Computed values

According to r2SCAN+rVV10, orthorhombic In4Br3F (Pmn21, #31) has an average net Bader charge per In atom of 0.72 e, an average net Bader charge per Br atom of -0.68 e and an average net Bader charge per F atom of -0.83 e.

At the r2SCAN+rVV10 level, tetragonal NbFr2Br4Cl2 (I4/mmm, #139) shows an average net Bader charge per Fr atom of 0.87 e, an average net Bader charge per Nb atom of 2.06 e, an average net Bader charge per Br atom of -0.63 e and an average net Bader charge per Cl atom of -0.64 e.

At the r2SCAN+rVV10 level, orthorhombic C4H9FNO3P (P212121, #19) shows an average net Bader charge per C atom of 0.16 e, an average net Bader charge per H atom of 0.22 e, an average net Bader charge per P atom of 3.64 e, an average net Bader charge per O atom of -1.48 e, an average net Bader charge per N atom of -1.18 e and an average net Bader charge per F atom of -0.67 e.

According to r2SCAN+rVV10, orthorhombic SnHgSe (Cmcm, #63) has an average net Bader charge per Hg atom of -0.04 e, an average net Bader charge per Sn atom of 0.87 e and an average net Bader charge per Se atom of -0.83 e.

At the r2SCAN+rVV10 level, C10H7NS (P-1) shows an average net Bader charge per C atom of 0.06 e, an average net Bader charge per H atom of 0.07 e, an average net Bader charge per N atom of -1.30 e and an average net Bader charge per S atom of 0.26 e.

According to r²SCAN, monoclinic Fe16SiC4 (C2/m, #12) has an average net Bader charge per Fe atom of 0.35 e, an average net Bader charge per Si atom of -0.37 e and an average net Bader charge per C atom of -1.33 e.

At the r2SCAN+rVV10 level, monoclinic C9H9BrO (P21/c, #14) shows an average net Bader charge per C atom of 0.03 e, an average net Bader charge per H atom of 0.12 e, an average net Bader charge per O atom of -1.22 e and an average net Bader charge per Br atom of -0.19 e.

At the r²SCAN level, monoclinic Ga2Zn5Mg3 (C2/c, #15) shows an average net Bader charge per Mg atom of 1.47 e, an average net Bader charge per Zn atom of -0.71 e and an average net Bader charge per Ga atom of -0.42 e.